Formula & Space group & System & Theory & Result \\
\hline
Ta3MoCo2 & Fmm2 & - & PBEsol+DMFT & maximum PM-phase persistent d-shell moment 0.135 μ_B; maximum short-time (τ = 0) d-shell moment 1.780 μ_B \\
Sr₂CuO₃ & Immm & biaxially strained by -2% in the (010) plane & PBEsol+DMFT & maximum PM-phase persistent d-shell moment 0.115 μ_B; maximum short-time (τ = 0) d-shell moment 0.756 μ_B; quasiparticle mass enhancement 1.522 \\
L12 Fe₃Pt & - & biaxially strained by -1.5% in the (111) plane & PBEsol+DMFT & maximum PM-phase persistent d-shell moment 2.268 μ_B; maximum short-time (τ = 0) d-shell moment 2.637 μ_B \\
Ta5TiCN5 & P3m1 & - & PBEsol+DMFT & maximum PM-phase persistent d-shell moment 0.242 μ_B; maximum short-time (τ = 0) d-shell moment 1.378 μ_B; quasiparticle mass enhancement 1.130 \\